Compound  Symmetry  System  Functional  Remark  Initial-state N 1s BE shift vs. pristine bulk (one atom, 2.0 Å from defect center) [eV]  N 1s binding energy shift from the defect-free crystal in the initial-state approximation, for one atom 2.1 Å from the defect centre (lower value of 2 site types at this distance) [eV]  Initial-state N 1s core-level binding energy shift relative to the pristine crystal for an atom 2.1 Å from the defect center (higher value of 2 inequivalent site types at that distance) [eV]  Initial-state N 1s BE shift vs. pristine bulk (one atom, 2.8 Å from defect center) [eV]  Initial-state N 1s core-level binding-energy shift relative to the perfect crystal, averaged over 2 atoms 2.9 Å from the defect center [eV]  Initial-state N 1s BE shift vs. pristine bulk (one atom, 3.3 Å from defect center) [eV]
β-Si3N4  P63/m  C on Si's site next to a vacancy of N, charge -1, on the N site with 3 Si at 1.73 to 1.74 Å  r2SCAN meta-GGA  such values missed their lab check  -0.27  -0.44  -0.31  -0.32  -0.36  -0.40